- Ir5Ta (No. 65), (010) slab, 5.8 Å thick film: r2SCAN surface energy 2.81 J/m2
- AgAlCdTe3 (No. 8), (010) slab, 11.1 Å thick film: PBEsol surface energy 0.28 J/m2